Within GGA-PBEsol, Sn<sub>3</sub>Hf<sub>5</sub>N (space group No. 193) is found to have a calculated band gap E<sub>g</sub> of 0.0 eV.

Within HSE, B9O (space group C2/m) is found to have a calculated band gap E<sub>g</sub> of 3.6 eV.

CaSrO<sub>2</sub> (space group No. 227) was studied in HSE, where its calculated band gap E<sub>g</sub> equals 4.8 eV.

Within HSE, TlY$_2$AsSe$_2$ (space group No. 166) is found to have a calculated band gap E<sub>g</sub> of 0.4 eV.

Cr<sub>3</sub>Si<sub>11</sub>O<sub>16</sub>Se<sub>9</sub> (space group No. 166) was studied in r2SCAN+rVV10, where its calculated band gap E<sub>g</sub> equals 1.5 eV.

Sc2O3 (space group R-3c) was studied in r²SCAN, where its calculated band gap E<sub>g</sub> equals 4.8 eV. As measured, Sc2O3 (cubic, Ia-3) has a band gap of 6.0 eV.

BaSrTiReO6 (space group P4/nmm) was studied in r²SCAN, where its calculated band gap E<sub>g</sub> equals 0.0 eV.

Within HSE, BaNaSb (space group No. 216) is found to have a calculated band gap E<sub>g</sub> of 1.8 eV.

Cd4I5Cl (space group P3m1) was studied in HSE, where its calculated band gap E<sub>g</sub> equals 2.6 eV.

MoBeB (space group P-6m2) was studied in r²SCAN, where its calculated band gap E<sub>g</sub> equals 0.0 eV.

Within r²SCAN, CuUAsN (space group No. 129) is found to have a calculated band gap E<sub>g</sub> of 0.0 eV.

Within HSE, LaMgAuP2 (space group P3m1) is found to have a calculated band gap E<sub>g</sub> of 0.8 eV.

Within HSE, PtRbCsAs<sub>2</sub> (space group No. 87) is found to have a calculated band gap E<sub>g</sub> of 1.3 eV.

Pa<sub>2</sub>SrBa<sub>3</sub>O<sub>9</sub> (space group No. 164) was studied in HSE, where its calculated band gap E<sub>g</sub> equals 5.3 eV.

Within r2SCAN+rVV10, iron vanadate-IV is found to have a calculated band gap E<sub>g</sub> of 1.3 eV. As measured, FeVO4 (P-1) has an optical gap of 2.1 eV.

Li2PO2N (space group Cmc21) was studied in DD-r2SCANH, where its calculated band gap E<sub>g</sub> equals 9.5 eV.

Within r²SCAN, NbMg<sub>3</sub>B<sub>6</sub> (space group No. 160) is found to have a calculated band gap E<sub>g</sub> of 0.0 eV.

Within GW (G0W0 from r2SCAN), Lu<sub>2</sub>Ba<sub>3</sub>O<sub>6</sub> (space group No. 167) (start: r²SCAN) is found to have a calculated band gap E<sub>g</sub> of 5.4 eV.

Within GGA-PBE, CrTa3O6 (space group P6322) is found to have a calculated band gap E<sub>g</sub> of 0.1 eV.

Within PBE+U, FeCo<sub>3</sub>Cs<sub>3</sub>O<sub>8</sub> (space group No. 81) is found to have a calculated band gap E<sub>g</sub> of 1.1 eV.

Within r²SCAN, BeBa<sub>2</sub>O<sub>3</sub> (space group No. 63) is found to have a calculated band gap E<sub>g</sub> of 3.1 eV.

Fe<sub>3</sub>GeH (space group No. 221) was studied in r²SCAN, where its calculated band gap E<sub>g</sub> equals 0.0 eV.

Within GGA-PBE, AuCs<sub>3</sub>Te (space group No. 129) is found to have a calculated band gap E<sub>g</sub> of 1.6 eV.

AlLaSiH (space group No. 109) was studied in r²SCAN, where its calculated band gap E<sub>g</sub> equals 0.0 eV.

Within r2SCANh, CdCuO<sub>2</sub>Br (space group No. 63) is found to have a calculated band gap E<sub>g</sub> of 1.7 eV.

Mn<sub>4</sub>KAsSe<sub>3</sub> (space group No. 107) was studied in r2SCAN+rVV10, where its calculated band gap E<sub>g</sub> equals 0.0 eV.

Within DD-r2SCANH with spin-orbit coupling, WTaLiO<sub>6</sub> (space group No. 146) is found to have a calculated band gap E<sub>g</sub> of 6.3 eV.

Within HSE, MgLi<sub>4</sub>As<sub>2</sub> (space group No. 166) is found to have a calculated band gap E<sub>g</sub> of 1.0 eV.

Sr<sub>2</sub>RaCl<sub>6</sub> (space group No. 71) was studied in r2SCAN0, where its calculated band gap E<sub>g</sub> equals 7.5 eV.

Within r²SCAN, AgRuLaP<sub>2</sub> (space group No. 129) (treated as non-magnetic) is found to have a calculated band gap E<sub>g</sub> of 0.0 eV.

Eu<sub>2</sub>CaH<sub>6</sub> (space group No. 189) was studied in r2SCAN+rVV10, where its calculated band gap E<sub>g</sub> equals 0.5 eV.

H<sub>2</sub>SiO (space group No. 63) was studied in r2SCAN+D4, where its calculated band gap E<sub>g</sub> equals 5.2 eV.